Q: What does r2SCAN with HSE06 band edges + a polaron self-interaction correction give for Ta incorporated on the Ge sublattice (TaGe) in rutile GeO₂ [P4₂/mnm] (at the chemical-potential limit giving the lowest formation energy, Δμ(Ta) = -4 eV, Δμ(Ge) = 0 eV (elemental references)) (remark: not checked against measurements)?
A: The formation energy E_f of the defect with charge 0 for a Fermi level at the top of the valence band is 1.36 eV.

Task: estimate the r2SCAN with HSE06 band edges result for Cr incorporated on the Si sublattice (CrSi) in 3C-SiC (at the chemical-potential limit giving the lowest formation energy, Δμ(Cr) = -0.01 eV, Δμ(Si) = -0.59 eV (elemental references)) (remark: not checked against measurements).
Answer: formation energy E_f of the defect with charge +2 for a Fermi level at the top of the valence band 1.05 eV, formation energy E_f of the defect with charge +1 for a Fermi level at the top of the valence band 1.20 eV, formation energy E_f of the defect with charge 0 for a Fermi level at the top of the valence band 1.78 eV, formation energy E_f of the defect with charge -1 for a Fermi level at the top of the valence band 4.46 eV and midgap formation energy 1.78 eV

Task: estimate the HSE06 result for Ru incorporated on the Li sublattice (RuLi) in ferroelectric LiTaO₃ (μi = μi(pure element) for every species) (remark: an unsure finite-size correction; a hybrid suits this metal reservoir poorly; not checked against measurements).
Answer: formation energy E_f of the defect with charge +5 for a Fermi level at the top of the valence band -7.25 eV

Task: estimate the r2SCAN with HSE06 band edges result for P incorporated on the O sublattice (PO) in YAG (Y₃Al₅O₁₂) [Ia3̄d] (at the chemical-potential limit giving the lowest formation energy, Δμ(P) = -0.05 eV, Δμ(O) = -4.25 eV (elemental references)) (remark: not checked against measurements).
Answer: formation energy E_f of the defect with charge +2 for a Fermi level at the top of the valence band -1.27 eV, formation energy E_f of the defect with charge +1 for a Fermi level at the top of the valence band 1.34 eV, formation energy E_f of the defect with charge 0 for a Fermi level at the top of the valence band 4.97 eV, formation energy E_f of the defect with charge -1 for a Fermi level at the top of the valence band 8.86 eV and midgap formation energy 4.46 eV

Task: estimate the r2SCAN with HSE06 band edges result for the P interstitial (Pᵢ) in HfZrO₄ [Cmmm] (dopant-favourable growth limit, μ_P − μ_P(elemental) = 0 eV) (remark: a lower state may be missing; an unsure finite-size correction; not checked against measurements).
Answer: formation energy E_f of the defect with charge +5 for a Fermi level at the top of the valence band -11.85 eV

Q: What does r2SCAN with HSE06 band edges give for P incorporated on the O sublattice (PO) in B-Ta₂O₅ (Wyckoff 8f, CN = 2 (Ta), ⟨d⟩ = 1.92 Å, best-case growth for this defect, μ − μ(element) = -0.21 eV for P and -3.59 eV for O) (remark: a lower state may be missing; an unsure finite-size correction; not checked against measurements)?
A: The formation energy E_f of the defect with charge +7 for a Fermi level at the top of the valence band is -18.46 eV and the midgap formation energy is -1.88 eV.

Q: What does r2SCAN with HSE06 band edges give for Y incorporated on the Ga sublattice (YGa) in zinc-blende GaAs [F4̄3m] (at the chemical-potential limit giving the lowest formation energy, Δμ(Y) = -3.64 eV, Δμ(Ga) = -0.9 eV (elemental references)) (remark: not checked against measurements)?
A: The formation energy E_f of the defect with charge +2 for a Fermi level at the top of the valence band is 2.82 eV, the formation energy E_f of the defect with charge 0 for a Fermi level at the top of the valence band is 2.39 eV and the midgap formation energy is 2.39 eV.

Task: estimate the r2SCAN with HSE06 band edges result for Re on Ge's site in zinc-blende GeSi [F-43m] (in the growth that favours it most, with chemical potentials relative to the elements of -1.16 eV for Re and 0 eV for Ge) (remark: not checked against measurements).
Answer: formation energy E_f of the defect with charge -1 for a Fermi level at the top of the valence band 3.95 eV, formation energy E_f of the defect with charge -2 for a Fermi level at the top of the valence band 5.37 eV, formation energy E_f of the defect with charge -3 for a Fermi level at the top of the valence band 6.97 eV and midgap formation energy 3.41 eV